DFT results

compound  symmetry  system  method  remark  result
Ba4Mg2RhCu  P-6m2  neutral Rh-on-Mg antisite (next to 3 Rh), 32-atom cell  HSE06  -  density of states within about 0.4 eV of the Fermi energy 0.704 states/eV per atom
CaLaZn (100) surface  I4mm  9.0 Å thick  GGA-PBEsol  -  density of states within about 0.2 eV of the Fermi energy 1.174 states/eV per atom
CaPuO4  R-3m  -  r²SCAN  -  magnetization M 0.33 Bohr magnetons per atom
Hf3Co2Zn3  P31m  Fe_Co, 1-in-6 replacement  r²SCAN  -  a 6.780 angstrom; c lattice constant 3.221 angstrom; ⟨d⟩ from the doped site to its 9 NNs 2.618 angstrom; change in average atomic volume 0.006 %
Hf6PtGe2  P31m  -  r²SCAN  -  density of states within about 0.4 eV of the Fermi energy 0.785 states/eV per atom
WMoC2  Imm2  -  GGA-PBEsol  -  density of states within about 0.4 eV of the Fermi energy 0.198 states/eV per atom
MnFeSn4 (100) surface  I422  6.5 Å thick  HISS  -  magnetization M 0.91 Bohr magnetons per atom
IrRh2Al8  P1  neutral V_Al (site 6 of 8), supercell of 33 atoms  r²SCAN  -  average displacement of first-nearest-neighbor atoms away from the defect site -0.115 angstrom; maximum host-atom displacement 0.586 angstrom
RaBe2P2  I4/mmm  -  r2SCAN+D3(BJ)-ATM  -  directional harmonic mean hole mass ⟨1/m_h*⟩⁻¹ 0.258 m₀
Al2AsBi (110) surface  I-42d  4.3 Å thick  rev-vdW-DF2  -  electron affinity χ 3.71 eV
Rb3TaSe2Po2  Fmm2  (110) surface, 21.2 Å film  HSE12  -  electron affinity χ 2.90 eV
Sb2AsS2  C2/m  -  M11  -  computed maximum gap around the Fermi energy 4.686 eV; computed occupied-unoccupied gap 4.686 eV
Sn3Ge5C2  Imm2  -  MS-B86bl  -  density of states within about 0.2 eV of the Fermi energy 0.159 states/eV per atom
Cu2ZnAlGa  Fmm2  -  SevenNet-l3i5 (machine-learned potential)  -  atomic volume 14.9 Å3/atom
Ca2PtAu  P21/m  -  SCAN+rVV10  -  density of states within about 0.2 eV of the Fermi energy 0.326 states/eV per atom
Ba2SrAu6  P-31m  neutral V_Ba, supercell of 27 atoms  GGA-PBEsol  doubtful: the average over energy may be far from the value at the Fermi level itself, and can even change the other way  density of states within about 0.4 eV of the Fermi energy 0.299 states/eV per atom
Ru2CoNiGe4  Cm  -  HSEsol  -  computed band gap 0.00 eV
Sc4Cu2GaAl  R-3m  neutral V_Sc (14-fold site), supercell of 32 atoms  r²SCAN  -  average displacement of first-nearest-neighbor atoms away from the defect site -0.081 angstrom; maximum host-atom displacement 0.565 angstrom
TiAg2Al9  P4/mmm  neutral V_Al (site 2 of 4), relative to the pure elements, supercell of 48 atoms  HSE06  doubtful: it includes the strain energy of another functional's geometry  defect formation energy 0.30 eV
Ir2Co  -  thin film exposing the (110) face, t_film ≈ 9 Å, surface ∥ parent {100}_cubic  rev-vdW-DF2  -  WF 5.62 eV
IrRh5Pt2Al8  Fmmm  -  PET-OMat-S (machine-learned potential)  -  transverse sound velocity v_t of the polycrystalline aggregate 2.922 km/s; Debye characteristic temperature from elastic data 405.0 K
In2Al2Se3Te  Pm  -  AK13  -  directional harmonic mean hole mass ⟨1/m_h*⟩⁻¹ 0.608 m₀
Zr5Ti4Ir4 (101) surface  I4/m  11.9 Å thick  r²SCAN  -  surface energy per unit area 2.02 J/m2
Sn3GeO6  R3  -  r2SCAN+rVV10  -  atomic volume 16.0 Å3/atom
NbAl  P4/nmm  -  SevenNet-l3i5 (machine-learned potential)  -  VRH shear modulus G 39.37 GPa; aggregate Young's modulus Y (VRH) 107.2 GPa; C11 151.3 GPa; C12 121.2 GPa; C13 95.10 GPa; C33 258.1 GPa
Ca2SiS4  Ama2  neutral Si_S (5-fold site), supercell of 28 atoms  GGA-PBEsol  -  total magnetic moment per cell 2 μB; maximum atom-resolved spin moment 0.405 μB
Ca4LaSe5  I4/mmm  neutral V_Ca (site 2 of 2), supercell of 30 atoms  r²SCAN  -  average displacement of first-nearest-neighbor atoms away from the defect site 0.090 angstrom; maximum host-atom displacement 0.186 angstrom
CaLaAgTe3 (010) surface  P21/m  4.3 Å thick  vdW-DF-cx  -  E_vac − E_VBM 5.45 eV
CoPdNi4  P4mm  -  HSE06  doubtful: the cell isn't fully relaxed  atomic volume 12.3 Å3/atom
CrRh3  P-6m2  (11-20) surface, 4.0 Å film  r²SCAN  -  ⟨d_NN⟩ 2.381 angstrom; slab thickness between the outermost nuclei 2.539 angstrom; shortest interatomic contact 2.217 angstrom
Sc2InAl2N5  Imm2  -  HSE06  -  computed band gap 2.58 eV
Ca3Cu2O5  Immm  neutral O_i, supercell of 50 atoms  r²SCAN  -  maximum host-atom displacement 0.239 angstrom